First-principles data

With r2SCAN+rVV10, we obtain for monoclinic Ga2 P4 Sr3 in C2/c an atomic volume of 24.6 A^3/atom.

Calculations on ZrGeO4 in I41/a with G0W0 from r2SCAN (with r2SCAN's spin-orbit coupling added) yield a calculated min. direct gap (G0W0, incl. SOC) of 6.48 eV and a calculated G0W0+SOC direct–fundamental gap difference of 0.15 eV.

Calculations on tetragonal Bi1 Nb1 Ti2 in P4/mmm with r2SCAN yield an atomic volume of 18.9 A^3/atom.

Calculations on orthorhombic Co3 Sn2 in Pnma (wavelength: 555, thickness: 200) with PBEsol yield a minimum plasma frequency over polarization directions of 1.30 eV, an ω<sub>p</sub>,mid/ω<sub>p</sub>,max (principal values) of 0.81, a reflectance (555 nm) of 45 %, a Q<sub>LSP</sub> (−ε′/ε″) at 555 nm of 0.00, a L* of 72.4 and a CIE a* of 1.

Calculations on a (010) slab of monoclinic Ca1 La1 Mn1 Nb1 O6 in Pc with r2SCAN+U yield an IP of 5.03 eV.

Calculations on B20 CoSi in P213 with first-order quasi-harmonic phonons in HSE06 (with r2SCAN's k-mesh correction) yield a mean atomic volume at 300 K from the HSE06 hybrid functional with lattice vibrations included of 10.48 A^3/atom and a fraction of the positive contribution to thermal expansion canceled by modes with negative Grüneisen parameters at 300 K (HSE06) of 0.00 %.

With r2SCAN+rVV10, we obtain for orthorhombic Pr3 Sb1 Te2 in Immm an enthalpy of formation of -1.66 eV/atom.

With HSE06, we obtain for monoclinic O3 Sr1 Te1 in P2<sub>1</sub>/c a net magnetization of 0.00 μ_B/atom.